Computed values

| Compound | Symmetry | Case | Theory | Result |
|---|---|---|---|---|
| tetragonal CrPd5Te | P4/mmm | under an applied pressure of 8 GPa | DFT-HSE06 | calculated band-gap energy 0.0 eV |
| CuTlTe2 | I-42d | - | PET-MAD-S 1.6 (machine-learned potential) | arithmetic mean of the Voigt and Reuss shear moduli 18.53 GPa; Young's modulus E in the Hill approximation 48.93 GPa; elastic stiffness coefficient c11 59.48 GPa; elastic stiffness coefficient c12 38.22 GPa; elastic stiffness coefficient c13 38.53 GPa; elastic stiffness coefficient c33 59.10 GPa |